compound; system; theory; remark; greatest depth of the H (below the host's highest atom, negative above it) [Å]; closest approach of the projectile to any Ru atom [Å]; greatest recoil energy of any of the slab's Ru atoms [eV]
clean (0001)-oriented ruthenium surface; one impact of a neutral 5 eV H atom, normal incidence, impact line 0.77 Å from a top Ru atom and 1.30 Å from another Ru atom 2.0 Å below the top, slab at 0 K; r²SCAN molecular dynamics; "one trajectory, not a mean; leaves out the loss to the electrons, which may be larger"; -0.60; 1.11; 0.10